Formula	Space group	Case	Method	Longest Ce bond length in the first coordination shell [Å]	(001) out-of-plane strain [%]
monoclinic PbCdPt2Ce2	Cm	(001) in-plane biaxial strain of +3%	DFT-PBE	3.043	-2.049